Q: What does PET-OMat-S (machine-learned potential) give for a (110) slab of tetragonal Cr1 Rh1 Ti2 (P4/mmm) (10.6 Å film)?
A: The surface energy is 2.1 J/m².